Task: estimate the r²SCAN+SOC result for ordered W$_{0.5}$Mo$_{0.5}$Pt$_2$ in P4/mmm, No. 123.
Answer: DOS near E$_F$ (about ±0.2 eV) 0.606 states/eV per atom